{"formula": "SrZnOSe", "sg": "P63mc", "xc": "phonons at Γ and the response to a field (r²SCAN+rVV10)", "static permittivity, as AMSET was given it": 10.1, "polar phonon's effective energy [meV]": 36}